First-principles data

Calculations on Ge on Ga's site at the threading edge (a-type) dislocation in GaN [P63mc] (Burgers vector 1/3⟨11-20⟩, line along [0001], glide plane (1-100), core structure: 8 ring, one defect per 10.4 Å of line) with r2SCAN yield a nearest-neighbor distance of Ge at the dislocation core, charge state +1 of 1.79 Å, a Loewdin partial charge of the germanium atom at the dislocation core, for overall defect charge +1 of 1.27 e, a separation between the most favourable binding site and the centre of the dislocation core in charge state +1 of 2.0 Å and an excess Voronoi volume of its most stable site in the clean dislocation core, for charge state +1 of -8.3 %.